Simulation summary

formula & space group & case & method & remark & result \\
\hline
ZrSiO4 & I41/amd & N on O's site next to a vacancy of O, charge +2, spin 1/2, about Cs symmetry, nucleus: O with 1 Si at 1.63 Å and 2 Zr at 2.10 to 2.37 Å, 2.94 Å from the atom with the most spin, mean of 2 alike & PBEsol on HSE06 geometries & - & ¹⁷O isotropic hyperfine coupling constant -4.07 MHz; uniaxial hyperfine constant b of the oxygen-17 nucleus (A∥ = a + 2b) -3.25 MHz; ¹⁷O NQCC -2.47 MHz; net unpaired spin inside the atomic Voronoi polyhedron 0.020 electrons \\
stibnite antimony(III) sulfide & #62 & $\mathrm{Ni_{i}}$ & r²SCAN+rVV10 with HSE06 band edges & a lower state may be missing & zero-phonon transition energy for hole capture by the q = 0 defect 0.94 eV; reorganisation energy λ for hole capture by a centre of charge 0 0.25 eV; mean phonon energy of the q → q + 1 hole-capture transition with q = 0 24 meV; lower bound on the electron–phonon coupling strength (Huang–Rhys S) for hole capture at defect charge 0 10.6; crossing-point barrier for nonradiative multiphonon hole capture by the center in charge state 0 0.46 eV; emission FWHM at 300 K for hole capture in charge state 0 0.28 eV \\
one H atom filling a single Al vacancy in the top atomic layer of the Al-terminated (100) facet of RuAl & - & H sits at the side of the vacancy, whose formation is included & rev-vdW-DF2 & - & height of the hydrogen atom over the uppermost atoms of the pristine surface -0.80 Å; shift of H from its lattice site 0.92 Å; shortest H–Ru distance 1.82 Å; shortest H–Al distance 2.10 Å; net charge on hydrogen (Bader partitioning) -0.20 e; largest shift in a host atom's position 0.06 Å \\
amorphous In-Ga-O with In:Ga = 1:2 & - & Ga atom (bonded to 4 O; 3.23 Å from the defect) at interstitial H (charge -1; as H on metal; nearest metals Ga at 1.6 Å, Ga at 2.2 Å, Ga at 2.6 Å, In at 2.8 Å and Ga at 3.1 Å) & r2SCAN meta-GGA & such values missed their lab check; a learned potential made the glass; usually not the lowest form at this charge & C_Q(⁷¹Ga) 24.7 MHz; quadrupolar asymmetry 0.69 \\
amorphous Ga-Zn-O with Ga:Zn = 1:1 & - & O atom (neighbours Ga at 1.85 Å (which has 4 O), Zn at 1.92 Å (4 O), Zn at 2.04 Å (5 O)), defect-free, quenched sample 2, 1 eV broadening, energy scale calibrated to ZnO's measured peak & r²SCAN with half a core hole & not checked against measurements; a learned potential made the glass & O K-edge absorption cross section at the 1st of 2 peaks 1.21 Mb; σ$_{peak}$ (O K-edge, 2nd of 2 peaks) 0.58 Mb \\
amorphous In-Zn-O with In:Zn = 1:3 & - & O atom (bonded to 1 In and 2 Zn; to 1 In and 3 Zn without the defect; 3.05 Å from the defect) at an O vacancy (charge 0; the missing O was bonded to 1 In and 3 Zn; nearest metals Zn at 1.5 Å, Zn at 1.5 Å, In at 2.1 Å, Zn at 2.5 Å and Zn at 3.0 Å) & r2SCAN meta-GGA & not checked against measurements; a learned potential made the glass; it may ionize in a larger cell; with the core hole its sign may differ & initial-state oxygen 1s core-electron binding energy minus its mean value in the film without defects -0.17 eV; O 1s binding energy shift in the initial-state approximation, relative to the same atom without the defect 0.08 eV \\
diamond cubic elemental silicon & - & nearest-neighbor $\mathrm{In_{Si}}$–$\mathrm{Co_{i}}$ pair, charge 0, spin 1, about C3v symmetry, nucleus: Si with 4 Si at 2.34 to 2.37 Å, 4.53 Å from the atom with the most spin, mean of 6 alike & r²SCAN on HSE06 geometries & - & net unpaired spin inside the atomic Voronoi polyhedron 0.010 electrons \\
CoAl & Pm-3m & randomly placed interstitial C atoms, 6.1 per 100 lattice sites, begun with parallel moments & DFT (PBEsol) & not fully relaxed & d$_{min}$(C–C) 2.84 Å; smallest separation between any carbon atom and its nearest aluminum neighbour 1.94 Å; smallest separation between any carbon atom and its nearest cobalt neighbour 1.68 Å; d$_{min}$(Al–Al) 2.61 Å; smallest separation between any aluminum atom and its nearest cobalt neighbour 2.32 Å; d$_{min}$(Co–Co) 2.50 Å \\
the sublimation 2 VF5(s) → V2F10(g) & - & chain structure, space group Pnma, 8 formula units per primitive cell & rev-vdW-DF2 & this method missed its lab check on differences between like compounds & zero-point energy contribution to the sublimation enthalpy -2.3 kJ/mol \\
molybdenite (molybdenum(IV) sulfide) & #194 & nearest-neighbor $\mathrm{N_{S}}$–$\mathrm{O_{S}}$ pair, 2H polytype, at the measured lattice, charge -1, C3v symmetry, local vibrational mode: the highest of 3, shared by the defect's N and O & DFT (PBEsol) & - & wave number within the harmonic approximation 683 cm-1 \\
gaseous CrCpF & - & name: (cyclopentadienyl)fluorochromium & ωB97X-D3(BJ) & - & net atomic charge of chromium in the Hirshfeld scheme 0.58 e; Hirshfeld (stockholder) charge of coordinated cyclopentadienyl -0.18 e; net atomic charge of fluorine in the Hirshfeld scheme -0.39 e; unpaired spin population on chromium from Hirshfeld analysis 3.72; Hirshfeld spin population on the Cp ligand 0.20; unpaired spin population on fluorine from Hirshfeld analysis 0.08 \\
wurtzite gallium mononitride & - & nearest-neighbor $\mathrm{Li_{Ga}}$–$\mathrm{Sc_{Ga}}$ pair, charge -2, Cs symmetry, local vibrational mode: the highest of 9, mostly of atoms other than the defect's Li & r2SCAN meta-GGA & may lie within the host's longitudinal optical band & fraction of the mode's kinetic energy on one N atom 2.03 Å from the defect Li atom 0.24; fractional contribution to the mode's kinetic energy from the larger contributor of 2 nitrogen atoms 2.01 Å from the defect's lithium 0.22; fraction of the mode's kinetic energy on an N atom 2.01 Å from the defect's Li (smaller fraction of 2 such atoms) 0.18; kinetic energy fraction of the mode localized on a Sc atom near the defect 0.03 \\
As_Ga defect near the Al$_2$O$_3$/In$_{0.5}$Ga$_{0.5}$As(001) interface with cation termination & - & 3.1 Å into the In0.5Ga0.5As from interface 1, the upper cation-terminated (001) face of In0.5Ga0.5As against Al2O3, at a site bonded to 4 As & r2SCAN meta-GGA & one site in one model; one charge is only metastable; the defect moves or rebonds away from this site; the same calculation in HSE06 missed its lab check & +1/0 CTL relative to the In$_{0.5}$Ga$_{0.5}$As VBM 0.26 eV \\
beta-Ga2O3 & C2/m & Al on Ga's site next to Ca on Ga's site, charge +1, spin 1, on the Ga site with 6 O at a mean 2.00 Å and the Ga site with 6 O at a mean 2.00 Å, about C1 symmetry, nucleus: Ga with 4 O at 1.80 to 1.90 Å, 1.9 Å from the atom with the most spin & HSE06 hybrid DFT & - & ⁶⁹Ga nuclear quadrupole coupling eQV_zz/h 35.4 MHz; η$_{EFG}$ 0.34; net unpaired spin inside the atomic Voronoi polyhedron -0.005 electrons; PAW-sphere s spin population of the atom -0.004 electrons; p-projected spin magnetization within the atom's PAW sphere -0.009 electrons; d-projected spin magnetization within the atom's PAW sphere 0.006 electrons \\
reaction CO* → C* + O* on Al/Cu-terminated η2-CuAl(001) (axes b < c < a) & - & - & r²SCAN+rVV10//rev-vdW-DF2 & not checked against measurements & surface reaction energy ΔE, each adsorbate in its own cell -0.69 eV \\
gaseous BClI2 & - & name: chlorodiiodoborane & binary-encounter-Bethe (BEB) theory on G0W0 levels//ωB97X-D3(BJ) & this method missed its lab check & peak value of the total electron ionisation cross-section Q$_{ion}$ 15.9 Å² \\